First-principles data

HSE06 on r²SCAN geometries run on InP [F-43m], Si on In's site at the In core of the perfect 60° dislocation, Burgers vector 1/2⟨110⟩, line along ⟨110⟩, glide plane (111), core structure: glide set, with a 5/7 ring and a single period, one defect per 16.7 Å of line (remark: not checked against measurements) finished: most stable charge state at the dislocation core with the Fermi level at mid-gap = 1 e, ground-state charge of the defect in bulk material away from the dislocation, EF at the middle of the band gap = 1 e
r2SCAN run on ruthenium monosilicide [No. 221], W diffusing interstitially finished: q_Bader(W) at the transition state = -0.02 e, W magnetic moment at the saddle point = 0 μ_B, V_rel (saddle point) = 33.2 Å3, minimum W-Si distance at the transition state = 2.25 Å, minimum W-Ru distance at the transition state = 2.27 Å
ωB97M-V//ωB97X-D3(BJ) run on gas-phase insertion Pt(MeCp)(CH3)3 + SiF2 → Pt(SiF2CH3)(MeCp)(CH3)2 (remark: this method missed its lab check on transition metals' reaction enthalpies) finished: enthalpy of reaction at 298 K = -279.5 kJ/mol, ΔG_rxn (100 °C, 1 bar) = -212.9 kJ/mol, ΔG_rxn (200 °C, 1 bar) = -195.0 kJ/mol, ΔG_rxn (300 °C, 1 bar) = -177.3 kJ/mol, ΔG_rxn (400 °C, 1 bar) = -159.7 kJ/mol
r2SCAN run on Mo diffusion along the coincidence interface of Ru(0001) with Si-terminated 3C-SiC(111), commensurate 4:3 interface supercell, rotated 30°, SiC strained 1.4%/1.4% (remark: this method missed its lab check; an idealized interface) finished: vacancy-mediated migration barrier of substitutional Mo on Ru sites along [2-1-10], as an Mo–vacancy pair = 2.45 eV, vacancy-mediated migration barrier of substitutional Mo on Ru sites along [01-10], as an Mo–vacancy pair = 2.45 eV
harmonic transition-state theory on r²SCAN+rVV10//rev-vdW-DF2 run on reaction SiH2I2* → SiHI2* + H* on Si-terminated PtSi(011) (axes b < a < c) precovered with 17.7 Pt per nm², slab area 1.58 × 10⁻¹⁴ cm² per cell (remark: the same calculation in rev-vdW-DF2 missed its lab check on clean surfaces' barriers; an adsorbed state may be short-lived; it may split as it lands; the saddle is mainly another motion than the bond's breaking) finished: log10 of the forward rate constant in s⁻¹ at 200 °C = 12.3, log10 of the forward rate constant in s⁻¹ at 300 °C = 12.4, log10 of the forward rate constant in s⁻¹ at 400 °C = 12.4
RPBE//rev-vdW-DF2 run on CH3CH2OH* → CH3CHOH* + H* on Rh(111) already carrying 3.0 × 10¹⁴ PF3/cm², slab area 1.01 × 10⁻¹⁴ cm² per cell finished: reverse activation energy relative to the separately adsorbed products = 0.69 eV, transition-state energy relative to that on the clean surface, both referenced to the gas phase = 0.11 eV
DD-r²SCAN run on monoclinic gallium sesquioxide, Se_O, 4-coordinate O site, mean O–Ga bond length 2.01 Å, spin-only moments 1 μB (charge +5) and 0 μB (charge +4) (remark: it has rearranged away from the named sites; one charge is never the lowest (negative U); an unsure charge correction; the host also self-traps holes; such barriers missed their lab check, and real ones can be far lower) finished: ΔEb for hole capture, q = +4 (classical, from potential energy curves along the configuration coordinate) = 0.00 eV, activation barrier for capture of a hole at charge +4, Marcus model = 0.01 eV
r²SCAN+rVV10 run on amorphous SnO2 network, reaction Sn-O + H2O → Sn-OH + H-O of one molecule with one Sn-O bond, 2.05 Å reactive Sn–O bond, one picked for a low TS, attacked Sn: 5 O neighbours, leaving-group O: 3 Sn neighbours at 106° and 126° to the bond, before molecule arrival (remark: a learned potential made the glass) finished: Bader effective charge of the Sn being attacked = 2.50 e, leaving O Bader charge = -1.26 e
r²SCAN with half a core hole run on amorphous mixed oxide of indium, gallium and zinc in the atomic proportions 1:3:2, O atom (neighbours Zn at 1.93 Å (which has 5 O), Ga at 1.94 Å (3 O), Zn at 2.10 Å (4 O), Zn at 2.10 Å (4 O); 3.27 Å from the defect) at an O vacancy (charge 0; the missing O was bonded to 2 Ga and 2 Zn; nearest metals Zn at 1.5 Å, Ga at 1.5 Å, Zn at 2.3 Å, Ga at 2.3 Å and Ga at 3.5 Å) (remark: such values missed their lab check; a learned potential made the glass) finished: oxygen K-edge absorption threshold shift ΔE relative to the same atom in the absence of the defect = -0.48 eV, O K-edge XAS spectral centroid relative to that of the same atom in the absence of the defect = 0.00 eV
DD-PBE0 on HSE06 geometries run on rocksalt magnesium monoxide, S_O, charge +1, spin 1/2, about D2h symmetry, nucleus: Mg with 5 O at 1.94 to 2.14 Å and 1 S at 2.32 Å, 2.32 Å from the atom with the most spin, mean of 4 alike finished: ²⁵Mg quadrupolar coupling constant CQ = -4.89 MHz, Voronoi atomic spin population ρ = 0.012 electrons
binary-encounter-Bethe (BEB) theory on G0W0 levels//ωB97X-D3(BJ) run on gaseous GeF(NH2), name: amidofluorogermanium (remark: this method missed its lab check) finished: maximum total electron ionization cross section σ_max = 7.19 Å²
r²SCAN-D4/SMD//B3LYP-D4 run on Si-N bond breaking in silicon nitride (modeled by the cluster Si(NHSiH3)2(NH2)-NHSiH3) by an aqueous F⁻/NH4⁺ etchant, associative route in 1 M pre-associated etchant with 3 extra explicit solvent waters, an alternative to the lowest-lying route located (remark: this method missed its lab check; ωB97M-V's Si-N barriers are far below those from measured etch rates) finished: Gibbs free energy barrier at 25 °C (largest rise from the reactants or any preceding minimum) = 47.1 kJ/mol
RPBE on r²SCAN+rVV10 geometries run on a shorted capacitor of wurtzite Al0.67Sc0.33N (0001) between Ti-ended TiN(111) electrodes, 8 cation planes thick, ordered alloy with zigzag chains of the rarer cation, rock-salt TiN strained to fit the film, abrupt single-domain model, with Al in place of all the outermost cations at its top interface, at the top electrode (remark: the same calculation in r2SCAN+rVV10 missed its lab check; the electrode is strained by up to 5.6%; includes any change in the interface's bonding) finished: ΔΦB for electrons (P away from electrode − P toward electrode) = -0.92 eV
r2SCAN run on amorphous In-Ga-Zn oxide (In:Ga:Zn = 2:1:3), O atom (bonded to 3 In and 1 Ga; 3.30 Å from the defect) at an O vacancy (charge 0; the missing O was bonded to 2 In and 1 Zn; nearest metals In at 2.0 Å, Zn at 2.3 Å, In at 2.6 Å, Zn at 2.6 Å and In at 3.0 Å) (remark: not checked against measurements; a learned potential made the glass; it may ionize in a larger cell; with the core hole its sign may differ) finished: initial-state ΔBE(O 1s) vs. the O mean in the defect-free film = 0.27 eV, O 1s binding energy shift in the initial-state approximation, relative to the same atom without the defect = -0.04 eV
r²SCAN+rVV10 + harmonic transition-state theory on rescaled r²SCAN geometries and vibrations run on iridium(IV) oxide [No. 136], P diffusing interstitially, along the [001] axis of most rapid transport, exposed to PH3 and H2 at 1 bar each, treated as a dilute solid solution with no compound precipitation (remark: not checked against measurements; one saddle of the network is mostly a move of host atoms, with an assumed prefactor; reaching this path from the most stable site may cost more) finished: log₁₀[Φ/(atoms m⁻¹ s⁻¹)] at 100 °C = -29.2, log₁₀[Φ/(atoms m⁻¹ s⁻¹)] at 400 °C = -6.1, log₁₀[Φ/(atoms m⁻¹ s⁻¹)] at 800 °C = 4.8
ωB97X-D3(BJ) run on vapor-phase conversion of IrCl(CO)3 and SiH2I2 into IrI(CO)3 and SiH2ClI by exchange of ligands finished: entropy change of the reaction at 298 K and 1 bar = 2.0 J/(mol K), zero-point energy correction to the reaction enthalpy = 0.8 kJ/mol
PBEsol run on hydroxylated monoclinic HfO2(001) (bridging OH density 7.6 nm⁻²), band of the O-H stretch of OH bonded to two Hf and Mo (one mode per cell) at the reacting site after the step O-H* + MoO2Cl2 → O-MoO2Cl* + HCl, computational cell 1.1 nm² in area (remark: not checked against measurements; the product may have lower forms) finished: per-cell infrared absorption intensity for light polarized normal to the surface = 5.7 km/mol
r²SCAN with a full core hole run on a-Ga-Zn-O (cation ratio Ga:Zn = 1:2), O atom (of a hydroxyl; neighbours Zn at 2.01 Å (which has 4 O), Zn at 2.04 Å (4 O), Zn at 2.05 Å (4 O); H at 0.969 Å; 0.97 Å from the defect) at interstitial H (charge +1; as a hydroxyl; nearest metals Zn at 2.4 Å, Zn at 2.5 Å, Zn at 2.6 Å, Zn at 3.2 Å and Zn at 3.2 Å) (remark: such values missed their lab check; a learned potential made the glass) finished: oxygen K-edge absorption threshold shift ΔE relative to the same atom in the absence of the defect = 1.82 eV, O K-edge XAS spectral centroid relative to that of the same atom in the absence of the defect = 0.84 eV
optB88-vdW on rev-vdW-DF2 geometries run on clean hexagonal La2O3(0001), ordered monolayer of the phosphonic acid C6H7O3P (R-PO(OH)2 → RPO3H* + H*, R = phenyl, H* on a surface anion), grafting density 2.99 molecules/nm², 2 per simulation cell (remark: this kind of calculation missed its lab check; such changes were mostly too negative; protons moved, so the layer isn't quite the equation's product; includes a rearrangement of the surface) finished: coating-induced vacuum level shift without band bending = -0.63 eV
r²SCAN+rVV10 on rev-vdW-DF2 geometries run on pristine Au(111), ordered monolayer of the amine C6H7N (R-NH2 → RNH2*, R = phenyl), grafting density 3.92 molecules/nm², 2 per simulation cell (remark: this kind of calculation missed its lab check; such changes were mostly too negative; without the herringbone reconstruction; not every molecule is bonded to the surface) finished: change in work function after coating (Δφ) = -1.33 eV
RPBE on r²SCAN geometries run on Ta [P42/mnm], Zn migration by the interstitial mechanism (remark: the same calculation in r2SCAN missed its lab check) finished: E_saddle,max − E_sub = 3.56 eV
rev-vdW-DF2 with spin-orbit coupling run on a bilayer of H-WSeTe (Se-W-Te from the bottom) in AbA BcB stacking, sites lettered from the bottom, anions in capitals (remark: not checked against measurements) finished: valence band maximum at the K point with respect to the top-surface vacuum level = -4.079 eV, layer 1 character of the valence-band maximum (bottom layer = 1) = 100 %, layer 2 character of the valence-band maximum (bottom layer = 1) = 0.00 %, EC − E_vac,top at 0.58 of the Γ→K path = -3.483 eV, layer 1 character of the conduction-band minimum (bottom layer = 1) = 11 %, layer 2 character of the conduction-band minimum (bottom layer = 1) = 89 %
HSE06 run on zincblende gallium monoarsenide [No. 216], Te_As–V_Ga pair, overall spin moment 2 μB when the defect charge is 0, 1 μB when it is -1 (remark: from an extrapolated curve; such values missed their lab check) finished: E(q = 0, Req of q = -1) − E(q = 0, Req of q = 0) = 0.13 eV, mean number of phonons emitted (Huang–Rhys factor) on relaxing in charge state 0 from the charge -1 geometry = 12
rev-vdW-DF2 run on the reaction Al(C2H5)3* → Al(C2H5)2* + C2H5* on Al/Sc-terminated Al3Sc(111) precovered with 2.5 Me-amd per nm², 2.03 nm² cell, Me-amd: N,N'-dimethylacetamidinate (remark: this method missed its lab check on clean surfaces' barriers; the layer rearranges into a higher form than its reference, and a lower one may exist; the clean surface's cell may differ in width) finished: transition-state energy relative to that on the clean surface, both referenced to the gas phase = 1.24 eV